Compound; Symmetry; Case; Theory; Result
Ag2Se3Si; Cmc2_1, No. 36; -; SCAN; volume per atom 24.3 A^3/atom
CaI3In; R3m, No. 160; -; r²SCAN+rVV10; volume per atom 46.0 A^3/atom
MgPb3S3Se; R3m; +4.5% biaxial strain in the (0001) plane, other dimensions held; TASK; "E_onset (α = 10 μm⁻¹) 3.119 eV; reflectance R at λ = 589 nm 27.49 %; refractive index at a wavelength of 589 nm 3.204; extinction coefficient at 589 nm 0.020; refractive index at a wavelength of 193 nm 1.023; extinction coefficient at 193 nm 1.734"
LaPd4Al3; R-3m; -; PET-OMat-S (machine-learned potential); ΔHf -0.87 eV per atom
CdSb2; P-3m1; -; GGA-PBEsol; "shear sound speed (polycrystalline) 1.674 km/s; elastic Debye temperature θD 185.9 K"
F8MnO2V2; C2/m, No. 12; pressure: 1 GPa; mBEEF; magnetic moment per atom 0.38 Bohr magnetons per atom
AgInSn2Te4; P2/m, No. 10; +3% biaxial strain parallel to (100); PET-OMAD-S (machine-learned potential); "total energy per atom referenced to zero strain 8.799 meV per atom; ⟨σ∥⟩ (tension positive) 1.610 GPa"
CaSc2Pt3; P4/mmm; -1.5% uniaxial strain along [001]; MACE-MPA-0 (machine-learned potential); "total energy per atom referenced to zero strain 1.369 meV per atom; uniaxial tensile stress (negative in compression) -1.507 GPa"
ordered Si0.5Sn0.5; P3m1, No. 156; -; r²SCAN+rVV10; calculated direct gap Eg,dir 0.519 eV
AgAu7CuSn3; Imm2, No. 44; -; LAK; near-Fermi-level density of states (DOS, window half-width ≈ 0.4 eV) 0.306 states/eV per atom
GeO4Ti; I-4, No. 82; keeping the SiGeO4 lattice; r²SCAN; "elastic constant C33 34.33 GPa; elastic constant C44 4.99 GPa; Poisson's ratio (Voigt–Reuss–Hill average) 0.374; longitudinal acoustic velocity (polycrystalline average) 3.238 km/s; shear sound speed (polycrystalline) 1.454 km/s; elastic Debye temperature θD 196.5 K"
CrO4Sc; I4_1/amd, No. 141; I41/amd starting geometry; GGA-PBEsol; ΔHf -2.57 eV per atom